ZrTiSi2 in P21/m, (010) surface, 3.7 Å film
functional: GGA-PBE
density of states within about 0.2 eV of the Fermi level: 0.743 states/eV per atom

Ag3Cu3In2 in Pmm2
functional: WC
density of states within about 0.4 eV of the Fermi level: 0.270 states/eV per atom

Ti2Hf in P-6m2, no. 187, (11-20) facet, 11.6 Å film
functional: PET-OMAD-S (machine-learned potential)
surface energy: 1.83 J/m²

CuRbBr3 in Pbcn, no. 60, (010) facet, 18.3 Å film
functional: GGA-PBEsol
remark: not the ground state
mean distance to the nearest neighbour: 2.647 Å
distance between the film's outermost nuclei: 15.93 Å
shortest distance between two atoms: 2.443 Å

MgZnSn2O6 in R3, neutral Sn-on-Zn antisite, 40-atom cell
functional: GGA-PBE
remark: doubtful: the result may have an error that comes from the set-up or the analysis
mean outward shift of the defect site's first shell of neighbours: 0.196 Å

δ′-Al3Li, (111) facet, 6.9 Å film
functional: MACE-MPA-0 (machine-learned potential)
surface energy: 0.63 J/m²

InGaAlAs3 in Imm2, (010) surface, 10.4 Å film
functional: PBE0@PBE
calculated smallest direct gap: 2.220 eV

AlGa2Sb3 in P3m1, no. 156
functional: GGA-PBE
lattice constant a: 4.400 Å
lattice constant c: 10.77 Å
density: 4.891 g/cm³
mean distance to the nearest neighbour: 2.691 Å
shortest distance between two atoms: 2.688 Å